Relaxed structures from a DFT study of a Ga vacancy near the interface of pseudomorphic Al0.5Ga0.5N on GaN(0001)

They can include metastable forms and reference structures, such as a clean host or a free molecule. Learned potentials proposed many of the starting structures, and made any amorphous part.

A periodic cell (Al80Ga239N320, charge +2, net moment 1 μB), relaxed in HSE06:
639
Lattice="12.7344 11.0283 0 -12.7344 11.0283 0 0 0 25.6158" pbc="T T T"
N -4.768 4.597 0.69
N -1.573 4.589 0.747
N 1.597 4.589 0.7
N 4.792 4.604 0.723
N 0.004 7.349 0.686
N -6.364 7.357 0.69
N -3.172 7.35 0.732
N 3.191 7.356 0.725
N 6.375 7.359 0.676
N -7.96 10.116 0.701
N -4.765 10.112 0.727
N -1.586 10.109 0.681
N 1.599 10.114 0.725
N 4.778 10.114 0.68
N 7.967 10.119 0.729
N 11.152 10.118 0.708
N -9.532 12.877 0.685
N -6.348 12.874 0.724
N -3.171 12.871 0.677
N 0.011 12.874 0.724
N 3.188 12.873 0.682
N 6.377 12.875 0.731
N 9.566 12.866 0.702
N -4.761 15.631 0.675
N -1.577 15.636 0.726
N 1.598 15.635 0.686
N 4.782 15.637 0.733
N -3.172 18.39 0.727
N 0.008 18.4 0.701
N 3.19 18.403 0.747
N 0.022 1.837 0.755
N -11.133 10.132 0.755
Ga -3.182 3.678 1.34
Ga 3.201 3.683 1.325
Ga -4.774 6.434 1.335
Ga 1.595 6.434 1.33
Ga 4.791 6.448 1.335
Ga -6.362 9.193 1.332
Ga -3.168 9.193 1.344
Ga 0.002 9.189 1.33
Ga 3.193 9.198 1.341
Ga 6.366 9.195 1.327
Ga 9.556 9.198 1.345
Ga -1.584 11.947 1.327
Ga -11.101 11.972 1.348
Ga -7.943 11.958 1.325
Ga -4.751 11.953 1.336
Ga 1.604 11.954 1.343
Ga 4.776 11.95 1.33
Ga 7.969 11.956 1.349
Ga -6.343 14.717 1.331
Ga -3.174 14.707 1.325
Ga 0.015 14.713 1.344
Ga 3.185 14.708 1.333
Ga 6.376 14.715 1.349
Ga -4.772 17.466 1.324
Ga -1.58 17.473 1.346
Ga 1.594 17.466 1.339
Ga 0.017 3.672 1.366
Ga -1.578 6.434 1.352
Ga -9.546 9.209 1.366
Ga 11.154 11.951 1.352
Ga 4.784 17.475 1.353
Ga 0.007 20.231 1.351
N -3.176 3.676 3.308
N 3.215 3.691 3.3
N -4.777 6.437 3.301
N -1.578 6.413 3.316
N 1.598 6.42 3.298
N 4.79 6.449 3.293
N -6.37 9.201 3.3
N -3.173 9.184 3.304
N 0.005 9.18 3.295
N 3.188 9.192 3.3
N 6.368 9.198 3.292
N 9.553 9.199 3.306
N -4.748 11.949 3.294
N -1.578 11.944 3.291
N -11.056 11.999 3.35
N -7.928 11.966 3.301
N 1.602 11.95 3.301
N 4.78 11.953 3.295
N 7.975 11.958 3.311
N 11.183 11.955 3.349
N -6.339 14.717 3.288
N -3.166 14.71 3.289
N 0.014 14.713 3.303
N 3.187 14.714 3.298
N 6.37 14.718 3.309
N -4.768 17.47 3.289
N -1.577 17.481 3.308
N 1.595 17.478 3.307
N 4.767 17.488 3.317
N 0.023 20.258 3.348
N 0.024 3.634 3.361
N -9.575 9.236 3.361
Ga 0.068 1.793 3.946
Ga -4.771 4.601 3.936
Ga -1.578 4.575 3.942
Ga 1.615 4.592 3.926
Ga 4.816 4.619 3.911
Ga -3.175 7.344 3.929
Ga 0.01 7.346 3.931
Ga -6.364 7.363 3.933
Ga 3.191 7.355 3.921
Ga 6.378 7.364 3.926
Ga -7.947 10.131 3.926
Ga -4.763 10.111 3.921
Ga -1.582 10.107 3.929
Ga 1.594 10.11 3.925
Ga 4.776 10.115 3.928
Ga 7.953 10.116 3.928
Ga 11.128 10.106 3.944
Ga -11.148 10.194 3.946
Ga -6.321 12.884 3.911
Ga -3.16 12.871 3.925
Ga 0.01 12.869 3.926
Ga 3.189 12.874 3.93
Ga 6.368 12.876 3.928
Ga 9.561 12.873 3.937
Ga -4.75 15.635 3.921
Ga -1.578 15.631 3.924
Ga 1.599 15.633 3.934
Ga 4.773 15.639 3.93
Ga -3.182 18.384 3.926
Ga 0.011 18.394 3.936
Ga 3.175 18.406 3.942
Ga -9.46 12.917 3.981
N -1.53 4.508 5.907
N 1.641 4.516 5.884
N -4.764 4.597 5.896
N 4.81 4.601 5.868
N -3.168 7.325 5.89
N 0.016 7.316 5.891
N 3.184 7.338 5.881
N -6.379 7.381 5.893
N 6.369 7.355 5.886
N -4.774 10.107 5.883
N -1.587 10.097 5.888
N 1.588 10.103 5.886
N 4.765 10.112 5.888
N 7.939 10.115 5.89
N 11.09 10.085 5.901
N -7.996 10.189 5.885
N -6.336 12.883 5.868
N -3.17 12.866 5.885
N 0.006 12.871 5.887
N 3.183 12.877 5.89
N 6.365 12.881 5.889
N 9.575 12.861 5.899
N -4.752 15.629 5.879
N -1.579 15.633 5.886
N 1.596 15.65 5.894
N 4.766 15.66 5.893
N -3.188 18.376 5.888
N 0.006 18.417 5.898
N 3.143 18.483 5.907
N 0.209 1.544 6.088
N -11.294 10.445 6.089
Ga 3.265 3.589 6.439
Ga -7.987 12.058 6.44
Ga -3.179 3.671 6.537
Ga -4.781 6.441 6.524
Ga -1.573 6.397 6.523
Ga 1.614 6.403 6.518
Ga 4.779 6.435 6.517
Ga -6.375 9.223 6.519
Ga -3.177 9.176 6.518
Ga 0.004 9.172 6.52
Ga 3.176 9.185 6.519
Ga 6.348 9.191 6.524
Ga 9.494 9.166 6.536
Ga -4.759 11.945 6.515
Ga -1.581 11.94 6.52
Ga 1.593 11.945 6.521
Ga 7.941 11.949 6.527
Ga 4.769 11.951 6.522
Ga -6.334 14.716 6.506
Ga -3.168 14.703 6.518
Ga 0.008 14.708 6.523
Ga 3.183 14.715 6.525
Ga 6.359 14.721 6.524
Ga -4.779 17.458 6.521
Ga -1.6 17.46 6.526
Ga 1.588 17.481 6.537
Ga 4.757 17.501 6.525
Ga 0.08 3.633 6.571
Ga -9.546 9.286 6.571
Ga 11.073 11.872 6.573
Ga -0.104 20.207 6.572
N -11.557 11.713 6.695
N -11.317 11.85 8.096
N 3.171 3.646 8.408
N -7.989 11.95 8.408
N -3.195 3.67 8.486
N -0.004 3.655 8.49
N -4.787 6.436 8.478
N -1.596 6.416 8.477
N 1.589 6.41 8.469
N 4.763 6.419 8.473
N -9.571 9.202 8.491
N -6.385 9.2 8.469
N -3.191 9.182 8.476
N -0.005 9.175 8.475
N 3.172 9.179 8.477
N 6.348 9.181 8.479
N 9.517 9.175 8.49
N -4.786 11.941 8.472
N -1.597 11.939 8.476
N 1.585 11.941 8.48
N 4.763 11.944 8.478
N 7.935 11.942 8.483
N 11.084 11.918 8.497
N -6.371 14.698 8.463
N -3.189 14.696 8.474
N -0.005 14.701 8.481
N 3.177 14.706 8.48
N 6.356 14.708 8.482
N -4.789 17.452 8.477
N -1.61 17.451 8.482
N 1.58 17.464 8.487
N 4.76 17.473 8.479
N -0.057 20.191 8.497
Ga -9.533 12.875 9.027
Ga -0.083 1.829 9.076
Ga -4.79 4.6 9.118
Ga -1.611 4.592 9.124
Ga 1.597 4.585 9.103
Ga 4.774 4.584 9.093
Ga -3.19 7.346 9.114
Ga -0.002 7.342 9.111
Ga 3.175 7.344 9.113
Ga 6.356 7.344 9.114
Ga -6.376 7.358 9.112
Ga -11.192 10.047 9.076
Ga -7.962 10.119 9.103
Ga -4.78 10.104 9.112
Ga -1.595 10.101 9.111
Ga 1.582 10.102 9.115
Ga 4.76 10.106 9.115
Ga 7.927 10.102 9.127
Ga -6.371 12.866 9.093
Ga -3.187 12.859 9.111
Ga -0.007 12.859 9.116
Ga 3.174 12.865 9.115
Ga 6.343 12.868 9.12
Ga 9.503 12.869 9.134
Ga -4.777 15.616 9.112
Ga -1.601 15.609 9.119
Ga 1.586 15.617 9.119
Ga 4.763 15.626 9.118
Ga -0.023 18.345 9.134
Ga -3.205 18.363 9.126
Ga 3.171 18.37 9.125
Ga 11.09 10.083 9.151
N -0.007 1.813 11.017
N 1.587 4.582 11.047
N 4.755 4.575 11.049
N -11.168 10.117 11.017
N -7.97 10.111 11.048
N -9.594 12.84 10.973
N -6.392 12.855 11.048
N -4.783 4.595 11.07
N -1.602 4.582 11.073
N -3.192 7.343 11.071
N -0.005 7.342 11.063
N 3.171 7.341 11.068
N 6.356 7.343 11.067
N -6.376 7.354 11.064
N -4.788 10.102 11.067
N -1.598 10.103 11.065
N 1.58 10.101 11.072
N 4.765 10.105 11.069
N 7.94 10.102 11.081
N 11.122 10.1 11.084
N -3.194 12.86 11.064
N -0.012 12.86 11.074
N 3.176 12.865 11.07
N 6.352 12.864 11.077
N 9.538 12.863 11.078
N -4.785 15.615 11.064
N -1.604 15.616 11.076
N 1.585 15.623 11.072
N 4.762 15.625 11.074
N -3.2 18.37 11.08
N -0.01 18.375 11.078
N 3.167 18.382 11.073
Ga -3.2 3.673 11.723
Ga -0.005 3.665 11.686
Ga 3.166 3.658 11.688
Ga -4.787 6.431 11.716
Ga -1.597 6.428 11.704
Ga 1.581 6.424 11.71
Ga 4.763 6.421 11.697
Ga -9.563 9.194 11.686
Ga -6.378 9.188 11.711
Ga -3.189 9.186 11.702
Ga -0.01 9.182 11.713
Ga 3.174 9.185 11.704
Ga 6.347 9.18 11.719
Ga 9.527 9.178 11.719
Ga -11.161 11.938 11.692
Ga -7.982 11.941 11.688
Ga -4.787 11.942 11.695
Ga -1.603 11.939 11.713
Ga 1.584 11.943 11.705
Ga 4.76 11.942 11.718
Ga 7.941 11.942 11.715
Ga 11.122 11.938 11.714
Ga -6.377 14.696 11.692
Ga -3.196 14.695 11.715
Ga -0.007 14.699 11.707
Ga 3.173 14.7 11.718
Ga 6.357 14.705 11.708
Ga -4.793 17.449 11.718
Ga -1.605 17.452 11.714
Ga 1.58 17.453 11.723
Ga 4.768 17.463 11.707
Ga -0.02 20.21 11.713
N 0.024 3.681 13.636
N 4.796 6.439 13.648
N -9.535 9.211 13.636
N -11.122 11.961 13.632
N -4.758 11.962 13.647
N -6.347 14.715 13.643
N 3.144 3.642 13.651
N -3.222 3.656 13.682
N -4.814 6.415 13.679
N -1.568 6.444 13.654
N 1.554 6.404 13.672
N -6.41 9.173 13.672
N -3.162 9.204 13.653
N -0.038 9.166 13.677
N 3.206 9.2 13.655
N 6.327 9.166 13.682
N 9.571 9.203 13.665
N -8.008 11.93 13.651
N -1.631 11.925 13.678
N 4.737 11.926 13.682
N 11.108 11.928 13.672
N 1.615 11.96 13.657
N 7.981 11.961 13.663
N -3.222 14.682 13.678
N 0.023 14.719 13.658
N 3.146 14.685 13.682
N 6.39 14.721 13.659
N -4.815 17.438 13.68
N 1.554 17.443 13.683
N -1.57 17.476 13.662
N 4.797 17.48 13.656
N -0.035 20.201 13.672
Ga -0.006 1.835 14.278
Al -4.786 4.593 14.268
Ga -1.595 4.591 14.275
Al 1.583 4.584 14.253
Ga 4.768 4.587 14.269
Ga -3.188 7.35 14.278
Al -0.008 7.345 14.262
Ga 3.178 7.346 14.275
Al 6.356 7.344 14.264
Al -6.377 7.351 14.264
Ga -11.149 10.108 14.278
Al -7.972 10.108 14.253
Ga -4.781 10.108 14.274
Al -1.6 10.104 14.263
Ga 1.586 10.106 14.278
Al 4.765 10.104 14.266
Ga 7.949 10.106 14.285
Al 11.133 10.105 14.265
Al -9.563 12.86 14.259
Ga -6.376 12.863 14.268
Al -3.194 12.86 14.261
Ga -0.005 12.863 14.278
Al 3.174 12.862 14.266
Ga 6.36 12.866 14.283
Al 9.54 12.863 14.267
Al -4.786 15.616 14.262
Ga -1.597 15.619 14.281
Al 1.584 15.619 14.268
Ga 4.77 15.624 14.281
Ga -3.191 18.375 14.285
Al -0.009 18.376 14.267
Ga 3.178 18.383 14.276
N 1.555 4.569 16.148
N -7.999 10.091 16.149
N 0.026 1.851 16.23
N -4.811 4.575 16.162
N -1.565 4.607 16.231
N 4.795 4.605 16.225
N -6.405 7.334 16.159
N -0.036 7.329 16.157
N 6.328 7.329 16.159
N -3.159 7.366 16.234
N 3.207 7.364 16.231
N -11.119 10.127 16.23
N -4.753 10.123 16.23
N -1.629 10.087 16.158
N 1.615 10.123 16.234
N 4.738 10.088 16.161
N 7.982 10.124 16.239
N 11.107 10.09 16.159
N -9.591 12.843 16.151
N -3.223 12.844 16.156
N 3.147 12.847 16.161
N 9.516 12.845 16.161
N -6.348 12.878 16.225
N 0.023 12.881 16.235
N 6.391 12.882 16.238
N -4.815 15.6 16.156
N -1.569 15.638 16.236
N 1.555 15.605 16.162
N 4.8 15.641 16.237
N -3.161 18.395 16.239
N -0.037 18.363 16.16
N 3.207 18.4 16.232
Ga -3.196 3.669 16.808
Al 0.002 3.676 16.801
Ga 3.168 3.667 16.804
Ga -4.789 6.427 16.807
Al -1.59 6.433 16.8
Ga 1.578 6.422 16.802
Al 4.775 6.432 16.798
Al -9.55 9.194 16.802
Ga -6.383 9.185 16.803
Al -3.183 9.191 16.8
Ga -0.014 9.181 16.804
Al 3.184 9.19 16.8
Ga 6.352 9.182 16.807
Al 9.551 9.192 16.804
Al -11.142 11.949 16.804
Ga -7.974 11.94 16.804
Al -4.776 11.948 16.797
Ga -1.606 11.939 16.803
Al 1.593 11.948 16.801
Ga 4.761 11.94 16.808
Al 7.96 11.949 16.805
Ga 11.129 11.94 16.809
Al -6.368 14.703 16.797
Ga -3.198 14.696 16.804
Al 0.001 14.706 16.802
Ga 3.17 14.698 16.808
Al 6.368 14.707 16.805
Ga -4.791 17.452 16.806
Al -1.591 17.463 16.804
Ga 1.579 17.457 16.807
Al 4.776 17.466 16.802
Ga -0.014 20.213 16.809
N 0.034 3.694 18.695
N -1.559 6.45 18.695
N 4.808 6.45 18.693
N -9.519 9.212 18.696
N -3.152 9.209 18.694
N 3.216 9.208 18.694
N 9.586 9.212 18.698
N -11.11 11.967 18.698
N -4.744 11.967 18.692
N 1.625 11.967 18.695
N 7.993 11.968 18.699
N -6.335 14.723 18.691
N 0.034 14.725 18.697
N 6.4 14.726 18.699
N -1.557 17.483 18.698
N 4.807 17.484 18.697
N -3.215 3.658 18.767
N 3.15 3.656 18.762
N -4.809 6.416 18.767
N 1.559 6.411 18.762
N -6.402 9.173 18.763
N -0.033 9.17 18.763
N 6.335 9.172 18.766
N -7.993 11.929 18.763
N -1.625 11.928 18.762
N 4.743 11.93 18.766
N 11.111 11.93 18.768
N -3.216 14.686 18.763
N 3.151 14.688 18.767
N -4.808 17.443 18.764
N 1.56 17.446 18.766
N -0.032 20.203 18.768
Ga 0.008 1.843 19.34
Al -4.781 4.593 19.337
Ga -1.584 4.599 19.338
Al 1.585 4.591 19.335
Ga 4.782 4.599 19.333
Al -0.007 7.347 19.333
Al 6.36 7.349 19.332
Al -6.374 7.35 19.336
Ga -3.176 7.356 19.335
Ga 3.19 7.356 19.332
Ga -11.135 10.115 19.34
Al -7.966 10.107 19.336
Ga -4.769 10.114 19.333
Al -1.598 10.105 19.332
Ga 1.599 10.114 19.333
Al 4.768 10.106 19.333
Ga 7.967 10.115 19.337
Al 11.137 10.107 19.339
Al -9.557 12.863 19.337
Ga -6.36 12.871 19.333
Al -3.19 12.863 19.331
Ga 0.008 12.871 19.333
Al 3.177 12.864 19.334
Ga 6.375 12.872 19.337
Al 9.545 12.864 19.339
Al -4.782 15.62 19.331
Ga -1.584 15.629 19.334
Al 1.586 15.622 19.335
Ga 4.783 15.63 19.337
Ga -3.176 18.386 19.336
Al -0.006 18.379 19.338
Ga 3.191 18.387 19.338
N -4.806 4.577 21.232
N 1.559 4.575 21.23
N -6.4 7.335 21.231
N -0.033 7.331 21.228
N 6.335 7.335 21.226
N -7.992 10.091 21.231
N -1.624 10.09 21.226
N 4.742 10.092 21.227
N 11.112 10.094 21.235
N -9.583 12.848 21.232
N -3.215 12.848 21.225
N 3.151 12.85 21.228
N 9.521 12.849 21.234
N -4.807 15.606 21.225
N 1.56 15.609 21.23
N -0.031 18.367 21.233
N 0.034 1.857 21.305
N -1.557 4.612 21.302
N 4.808 4.614 21.296
N -3.15 7.37 21.299
N 3.215 7.37 21.296
N -11.11 10.131 21.305
N -4.743 10.127 21.297
N 1.624 10.128 21.295
N 7.993 10.13 21.301
N -6.334 12.885 21.296
N 0.033 12.887 21.296
N 6.401 12.887 21.3
N -1.558 15.646 21.297
N 4.809 15.646 21.301
N -3.149 18.403 21.299
N 3.216 18.404 21.302
Ga -3.19 3.673 21.87
Al 0.009 3.68 21.872
Ga 3.177 3.674 21.864
Ga -4.783 6.43 21.866
Al -1.583 6.436 21.868
Ga 1.584 6.428 21.865
Al 4.783 6.439 21.862
Al -9.543 9.197 21.872
Ga -6.375 9.187 21.866
Al -3.175 9.194 21.864
Ga -0.007 9.185 21.862
Al 3.191 9.195 21.863
Ga 6.36 9.188 21.861
Al 9.56 9.198 21.87
Ga -7.964 11.943 21.864
Ga -1.598 11.943 21.86
Ga 4.768 11.945 21.863
Ga 11.136 11.945 21.872
Al -11.134 11.953 21.872
Al -4.765 11.952 21.862
Al 1.6 11.953 21.863
Al 7.968 11.954 21.87
Al -6.358 14.71 21.861
Ga -3.189 14.701 21.859
Al 0.009 14.711 21.864
Ga 3.177 14.702 21.865
Al 6.375 14.711 21.868
Ga -4.782 17.459 21.86
Al -1.582 17.469 21.867
Ga 1.585 17.461 21.869
Al 4.782 17.469 21.87
Ga -0.007 20.217 21.872
N -3.209 3.659 23.836
N 0.042 3.696 23.774
N 3.156 3.662 23.829
N -4.805 6.417 23.829
N 1.563 6.413 23.829
N -1.551 6.451 23.768
N 4.817 6.459 23.759
N -9.512 9.219 23.774
N -6.398 9.176 23.831
N -3.143 9.211 23.763
N -0.028 9.171 23.824
N 3.224 9.214 23.76
N 6.34 9.177 23.823
N 9.595 9.219 23.77
N -7.984 11.931 23.829
N -1.618 11.93 23.821
N 4.748 11.933 23.825
N 11.119 11.933 23.84
N -11.1 11.973 23.775
N -4.731 11.97 23.76
N 1.633 11.971 23.761
N 8.003 11.975 23.769
N -6.324 14.729 23.76
N -3.208 14.69 23.821
N 0.043 14.73 23.762
N 3.155 14.691 23.827
N 6.407 14.731 23.767
N -4.801 17.448 23.821
N -1.547 17.49 23.767
N 1.564 17.452 23.835
N 4.813 17.49 23.77
N -0.026 20.209 23.84
Ga 0.014 1.844 24.399
Al -4.773 4.597 24.401
Ga -1.578 4.599 24.398
Al 1.595 4.595 24.404
Ga 4.791 4.605 24.381
Al -6.366 7.355 24.401
Ga -3.172 7.357 24.39
Al 0.002 7.352 24.398
Ga 3.194 7.36 24.384
Al 6.371 7.357 24.391
Ga -11.131 10.12 24.399
Al -7.957 10.112 24.404
Ga -4.762 10.115 24.386
Al -1.588 10.109 24.394
Ga 1.602 10.116 24.385
Al 4.776 10.112 24.394
Ga 7.969 10.118 24.388
Al 11.146 10.114 24.41
Al -9.542 12.872 24.393
Ga -6.35 12.874 24.382
Al -3.176 12.869 24.391
Ga 0.013 12.874 24.384
Al 3.185 12.869 24.396
Ga 6.377 12.875 24.39
Al 9.556 12.868 24.408
Al -4.768 15.628 24.389
Ga -1.578 15.632 24.385
Al 1.595 15.628 24.399
Ga 4.785 15.633 24.391
Ga -3.171 18.389 24.386
Al 0.003 18.388 24.407
Ga 3.194 18.392 24.398
